* a-In–Ga–Zn–O with cation ratio In:Ga:Zn = 4:2:3, O atom (bonded to 2 In and 2 Zn; 3.49 Å from the defect) at interstitial H (charge +1; as a hydroxyl; nearest metals Zn at 2.5 Å, In at 2.6 Å, Ga at 2.6 Å, In at 3.3 Å and Ga at 3.4 Å): LAK on r²SCAN geometries (remark: such values missed their lab check; a learned potential made the glass; includes a lasting rearrangement of the glass) quadrupole coupling C_Q of ¹⁷O 1.19 MHz
* a-InGaZnO4 (cooling rate 270 K/ps), Zn atom (bonded to 4 O; 3.71 Å from the defect) at an O vacancy (charge 0; the missing O was bonded to 1 In and 2 Ga; nearest metals Ga at 1.7 Å, In at 2.0 Å, Ga at 2.1 Å, Ga at 3.0 Å and Zn at 3.3 Å): HSE06 on r²SCAN geometries (remark: such values missed their lab check; a learned potential made the glass) quadrupole coupling C_Q of ⁶⁷Zn -18.7 MHz
* gas-phase proton-transfer reaction AlF3 + N2H4 → Al(NH2NH)F2 + HF: collision-limit rate theory on CCSD(T)//ωB97X-D3(BJ) (remark: the same calculation in ωB97M-V missed its lab check on rates; no saddle was found, and the real rate may be far lower; the pair may be trapped as a complex) log10 of an upper bound on the rate constant in cm³ molecule⁻¹ s⁻¹ (100 °C, high-pressure limit) -19.0, log10 of an upper bound on the rate constant in cm³ molecule⁻¹ s⁻¹ (200 °C, high-pressure limit) -16.9, log10 of an upper bound on the rate constant in cm³ molecule⁻¹ s⁻¹ (300 °C, high-pressure limit) -15.6, log10 of an upper bound on the rate constant in cm³ molecule⁻¹ s⁻¹ (400 °C, high-pressure limit) -14.6
* hydroxylated hexagonal La2O3(0001), with 10.0 OH per nm², reaction HfCl4 → HfCl3* + Cl*, 1.20 nm² cell, gas at 10 Pa: transition-state theory on rev-vdW-DF2//r²SCAN+rVV10 (remark: this method missed its lab check on sticking probabilities; includes a rearrangement of the surface; other bonds change too; the product can fall back, so it assumes a further step that takes 1 s; the slab has a lower form; the surface has many forms, and lower ones may exist) log10 of the net rate per site in s⁻¹, ignoring competing reactions (150 °C) 3.3, log10 of the net rate per site in s⁻¹, ignoring competing reactions (250 °C) 2.9, log10 of the net rate per site in s⁻¹, ignoring competing reactions (350 °C) 2.7, log10 of the net rate per site in s⁻¹, ignoring competing reactions (450 °C) 2.5
* gas-phase reaction CH3NCHC(CH2)OH → CH2CCHNCH2 + H2O: rev-vdW-DF2//PBE0-D3(BJ) (remark: not checked against measurements) reaction enthalpy at 298 K 149.8 kJ/mol
* the first transition state in the aqueous cleavage of the B-N bond of B(OH)2-NHB(NH2)2 (a cluster model of boron nitride) by HF with H3O⁺, 3 further explicit waters, etchant at 1 mol/L, its parts already together, associative path; at this point: B-F forms and H transfer: B3LYP-D4/C-PCM B-N distance (bond to the leaving group) 1.471 Å, magnitude of the imaginary frequency 258 cm-1, B-F distance (forming bond) 1.860 Å, angle between the forming bond and the bond to the leaving group 104 degrees
* clean Rh(111), C atom (in C4H12N2Si; bonded to 3 H and N; one of 4 alike) of reacted SiH2(NMe2)2 (split into C4H12N2Si (on Rh) and 2 × H (on Rh)), 1.01 nm⁻² coverage: PBEsol ΔSCF on r²SCAN+rVV10 geometries (remark: its lab check passed, but had no case like this; other products may be lower; the hole is probably overscreened in this small cell; a charge-transfer final state, so the main line may lie higher) core-level C 1s binding energy (from the Fermi level, calibrated to one measured line) 286.06 eV
* gas-phase ion-pair formation e⁻ + AsH(vinyl) → AsH⁻ + C2H3⁺ + e⁻: CCSD(T)//ωB97X-D3(BJ) (remark: not checked against measurements) thermochemical threshold energy at 0 K 10.54 eV
* gas-phase dissociation SiPh(OMe)3⁺ → Si(OMe)3 + Ph⁺: ωB97M-V//ωB97X-D3(BJ) (remark: not checked against measurements) dissociation energy at 0 K 4.07 eV
* a single Co adatom at an A step (with a square microfacet) of Al(111): RPBE (remark: the same calculation in r2SCAN+rVV10 missed its lab check on metal adatoms; the adatom is metastable, as it's lower once it enters or rearranges the surface) adsorption energy at the step's foot, from the free atom (negative if bound) -4.411 eV
* C ingress at the Si-terminated (011) face of IrSi, axes b < a < c, 1.3 C atoms/nm², from its most stable site on the surface to that up to 2.15 Å deep: RPBE + harmonic transition-state theory on rescaled rev-vdW-DF2 geometries and vibrations (remark: not checked against measurements) log10 of the rate constant in s⁻¹ (200 °C) -3.2, log10 of the rate constant in s⁻¹ (300 °C) -0.4, log10 of the rate constant in s⁻¹ (400 °C) 1.6
* free pair of neutral neon and vanadium atoms, lowest-energy state found, separate α and β spatial orbitals: scalar-relativistic r²SCAN expectation value of S² (0.4 Å apart) 0.76, expectation value of S² (0.45 Å apart) 0.75, expectation value of S² (0.5 Å apart) 0.75, expectation value of S² (0.6 Å apart) 0.75, expectation value of S² (0.7 Å apart) 0.75, expectation value of S² (0.8 Å apart) 0.77